Computed values

Bi4V2O11 (Cm), electron carriers
functional: HSE06+SOC
thermoelectric power at 600 K and a carrier density of 1e+18 cm⁻³: -593 uV/K
thermoelectric power at 600 K and a carrier density of 1e+19 cm⁻³: -396 uV/K
thermoelectric power at 600 K and a carrier density of 1e+20 cm⁻³: -209 uV/K
thermoelectric power at 600 K and a carrier density of 1e+21 cm⁻³: -73 uV/K

hexagonal GeSb2Te4 (R-3m), holes
functional: HSE06+SOC
thermoelectric power at 600 K and a carrier density of 1e+18 cm⁻³: 193 uV/K
thermoelectric power at 600 K and a carrier density of 1e+19 cm⁻³: 281 uV/K
thermoelectric power at 600 K and a carrier density of 1e+20 cm⁻³: 173 uV/K
thermoelectric power at 600 K and a carrier density of 1e+21 cm⁻³: 58 uV/K

Ag2NiO2 (R-3m)
functional: r²SCAN+U
magnetic moment per atom: 0.00 μB per atom

glaserite-type K3ScV2O8, electron carriers
functional: HSE06+SOC
(PF/τ)_max (300 K): 10 ×10¹⁰ W/(m K² s)
(PF/τ)_max (600 K): 24 ×10¹⁰ W/(m K² s)
(PF/τ)_max (900 K): 33 ×10¹⁰ W/(m K² s)

TmPO4 (I4_1/amd)
functional: r2SCAN meta-GGA
1D u_rms(Tm) at 0 K: 0.028 Å
1D u_rms(P) at 0 K: 0.037 Å
1D u_rms(O) at 0 K: 0.054 Å

BiGaTe (Cm)
functional: r²SCAN+rVV10 and r²SCAN
elastic constant C46: -4.6 GPa

Sb3O4Cl (P2/c)
functional: r2SCAN meta-GGA
high-frequency dielectric constant: 4.74
vibrational part of the static dielectric constant: 43.6
index of refraction (n): 2.18
linear birefringence: 0.098
sub-bandgap reflectance: 0.137
electronic polarisability: 19.4 Å³ per formula unit

clinopyroxene-type LiVO3, p-type transport
functional: HSE06+SOC
remark: The holes are so heavy that they may hop rather than move in bands, which the calculation assumes
thermoelectric power at 900 K and a carrier density of 1e+18 cm⁻³: 861 uV/K
thermoelectric power at 900 K and a carrier density of 1e+19 cm⁻³: 663 uV/K
thermoelectric power at 900 K and a carrier density of 1e+20 cm⁻³: 464 uV/K
thermoelectric power at 900 K and a carrier density of 1e+21 cm⁻³: 266 uV/K

ScInSe3 (Cmc2_1)
functional: r2SCAN meta-GGA
remark: signs depend on the cell's orientation
d31 coefficient for second-harmonic generation: -19.7 pm/V
d33 coefficient for second-harmonic generation: 12.4 pm/V
d32 coefficient for second-harmonic generation: -0.16 pm/V

SrSb2F12 (P-1)
functional: r²SCAN and r²SCAN+rVV10
high-frequency dielectric constant: 2.21
vibrational part of the static dielectric constant: 4.26
index of refraction (n): 1.48
linear birefringence: 0.023
sub-bandgap reflectance: 0.038
electronic polarisability: 13.4 Å³ per formula unit

CdIn2GeN4 (I-42m), at 600 K
functional: r2SCAN meta-GGA
lattice thermal conductivity: 16 W/m·K
lattice thermal conductivity κl in the absence of isotopic disorder: 16 W/m·K
lattice thermal conductivity at a grain size of 100 nm: 7.8 W/m·K
lattice thermal diffusivity αL: 5.9 mm²/s
volumetric heat capacity at constant volume: 2.67 MJ/(m³ K)
heat-capacity-weighted anharmonic linewidth (% of frequency): 1.3

TlPrTe2 (R-3m)
functional: HSE06 hybrid DFT
thermopower S (undoped, a direction, 600 K): 107 uV/K
thermopower S (undoped, a direction, 900 K): 37 uV/K
intrinsic Scc(600 K): 745 uV/K
intrinsic Scc(900 K): 532 uV/K